First-principles data

Task: estimate the optB88-vdW on rev-vdW-DF2 geometries result for an ordered monolayer of the carboxylic acid C12H24O3 (R-COOH → RCOO* + ½ H2, R = 11-hydroxyundecyl) on bare Ru(0001) (3.97 molecules per nm², 1 per cell) (remark: this kind of calculation missed its lab check; such changes were mostly too negative; noisy by about 0.05 eV).
Answer: coating-induced work function change -2.63 eV

Q: What does ωB97M-V//ωB97X-D3(BJ) give for the gas-phase dissociative ionization e⁻ + SnMe3(CH2SiMe3) → SnMe2(CH2SiMe3)⁺ + CH3 + 2 e⁻ (remark: not checked against measurements)?
A: The thermochemical threshold at 0 K is 8.94 eV.

Q: What does B2GP-PLYP-D3(BJ)//ωB97X-D3(BJ) give for gas-phase negative ion formation via e⁻ + TaO2H → Ta(O)H⁻ + O (remark: not checked against measurements; spin-contaminated)?
A: The thermochemical threshold at 0 K is 6.18 eV.

Q: What does scalar-relativistic CCSD(T) give for a free pair of neutral lutetium and bismuth atoms (spin treatment: unrestricted, state: lowest found) (remark: unlike r2SCAN's)?
A: The twice the total spin projection (2S_z) at 1.4 Å is 0.00.